Simulation summary

| Compound | Space group | Theory | Result |
|---|---|---|---|
| MgTi₄GaN₂ | P6̄m2, no. 187 | r2SCAN meta-GGA | real part of the dielectric constant at a wavelength of 633 nm 2.8; Im(ε) at 633 nm 19 |
| CsCoCrF₆ | C2/m, no. 12 | r2SCAN+U | mean Cs Bader volume 37.6 Å³; mean Co Bader volume 9.1 Å³; mean Cr Bader volume 7.4 Å³; mean F Bader volume 14.3 Å³ |
| Ca2CmSbO6 | Pc | r2SCAN meta-GGA | mean Ca Bader volume 11.6 Å³; average Bader volume of Cm 17.3 Å³; mean Sb Bader volume 8.8 Å³; mean O Bader volume 14.1 Å³ |
| KSr₂PuCl₈ | P2/m, no. 10 | r2SCAN+rVV10 | absolute local spin moment on Pu including SOC 4.56 μ_B; net spin moment μS from a spin-orbit calculation 4.86 μB per formula unit |
| (H₃O)PF₆ | P1̄, no. 2 | r2SCAN+rVV10 | distance between the nearest hydrogen and oxygen atoms 0.99 Å; distance between the nearest phosphorus and fluorine atoms 1.59 Å; distance between the nearest hydrogen and fluorine atoms 1.63 Å |
| CaLa₃S₄ | Pm3̄m, no. 221 | r2SCAN+rVV10 | mean imaginary part of the interband dielectric function from 800 to 2500 nm 3.5 |
| BaSr2In2 | P4/mbm | r2SCAN meta-GGA | 450 nm reflectance 50 %; 550 nm reflectance 63 %; 633 nm reflectance 70 %; 650 nm reflectance 70 % |
| Ba₃Bi₂TeO₉ | P3̄c1, no. 165 | r2SCAN meta-GGA | VB1–VB2 splitting 0.10 eV |